Calculated properties

compound & case & functional & remark & surface work function in the presence of the adsorbate [eV] \\
\hline
bare Pt(111) & adsorbed product of the step GeH4 → GeH3* + H*, coverage 0.94 per nm² & r2SCAN on r2SCAN+rVV10 geometries & the program warned about the relaxation's electronic state; the product may have lower forms & 5.56 \\
Ru(0001), with a full layer of H in fcc hollows & intact adsorbed PCl3, coverage 0.99 per nm² & r2SCAN on r2SCAN+rVV10 geometries & - & 4.82 \\
clean Mo(110) & intact adsorbed CH3F, adsorption density 0.89 nm⁻² & r2SCAN on r2SCAN+rVV10 geometries & - & 3.97 \\
clean Al(111) & reacted NF3 (split into N (on Al) and 3 × F (on Al)), adsorption density 0.91 nm⁻² & r2SCAN on r2SCAN+rVV10 geometries & other products may be lower & 5.08 \\
clean Cu(100) & adsorbed product of the step H2O → OH* + H* (H2O dissociates at a bond to H), adsorption density 0.99 nm⁻² & r2SCAN on r2SCAN+rVV10 geometries & the product may have lower forms & 4.21 \\
O-covered W(110) (0.50 ML, threefold sites, 2×1) & adsorbed product of the step HfCl4 → HfCl3* + Cl*, adsorption density 0.88 nm⁻² & r2SCAN on r2SCAN+rVV10 geometries & the product may have lower forms & 5.12 \\
bare Ta(110) & reacted O2 (split into 2 × O (on Ta)), coverage 0.81 per nm² & r2SCAN on r2SCAN+rVV10 geometries & other products may be lower & 4.74 \\
O-terminated TiN(111) (1 ML of O on the sites of the next N layer, with H on one third of the O atoms) & adsorbed product of the step O-H* + InMe3 → O-InMe2* + CH4, adsorption density 1.08 nm⁻² & r2SCAN on r2SCAN+rVV10 geometries & an idealized termination; the product may have lower forms & 3.55 \\